Q: What does r2SCAN ΔSCF on r2SCAN+rVV10 geometries give for a Si atom (in SiH3; bonded to 3 H, and to S of the surface) of the adsorbed product of the step S-H* + SiH3(NiPr2) → S-SiH3* + HNiPr2 on zinc-blende ZnS(110) at one H2S per top Zn, of which 1/3 have split into SH and H (coverage 0.82 per nm²) (remark: not checked against measurements; the surface is metastable, as it has a lower form; the product may have lower forms)?
A: The core-level Si 2p3/2 binding-energy shift (relative to Si bonded to 3 H and N in gaseous SiH3(NiPr2)) is -0.94 eV, the initial-state part of the Si 2p3/2 shift (relative to Si bonded to 3 H and N in gaseous SiH3(NiPr2)) is 0.50 eV and the final-state (screening) part of the Si 2p3/2 shift (relative to Si bonded to 3 H and N in gaseous SiH3(NiPr2)) is -1.44 eV.

Q: What does PBEsol ΔSCF on r2SCAN+rVV10 geometries give for a Si atom (bonded to 3 Cl and Si, and to N of the surface) of intact adsorbed Si2Cl6 on Si(100)-(2×1), with one NH2 and one H on each dimer, and every NH2 on the same side of the row (coverage 0.85 per nm²) (remark: not checked against measurements)?
A: The core-level Si 2p3/2 binding-energy shift (relative to Si bonded to 3 Cl and Si in gaseous Si2Cl6) is -2.53 eV.

Q: What does r2SCAN ΔSCF on r2SCAN+rVV10 geometries give for a Si atom (in C3H9Si; bonded to 3 C, and to N of the surface) of the adsorbed product of the step N-H* + SiMe3(NMe2) → N-SiMe3* + HNMe2 on θ-TaN(0001), with a full layer of NH in the places of the next N (coverage 1.12 per nm²) (remark: not checked against measurements; an idealized termination; the program warned about the relaxation's electronic state; the slab is probably too thin, so it may be 0.4 eV off; the product may have lower forms; the hole is probably overscreened in this small cell)?
A: The core-level Si 2p3/2 binding-energy shift (relative to Si bonded to N and 3 C in gaseous SiMe3(NMe2), after adding the adsorbate-free surface's work function) is -2.49 eV and the final-state (screening) part of the Si 2p3/2 shift (relative to Si bonded to N and 3 C in gaseous SiMe3(NMe2), after adding the adsorbate-free surface's work function) is -1.94 eV.

Q: What does HSE06 ΔSCF on r2SCAN+rVV10 geometries give for a Si atom (bonded to N and 3 C; one of 2 alike) of intact adsorbed SiMe3(NHSiMe3) on F-terminated monoclinic HfO2(001) (7.6 bridging F/nm²) (coverage 0.95 per nm²) (remark: not checked against measurements; one of several forms of this termination; the surface is metastable, as it has a lower form)?
A: The core-level Si 2p3/2 binding-energy shift (relative to Si bonded to N and 3 C in gaseous SiMe3(NHSiMe3)) is 0.11 eV.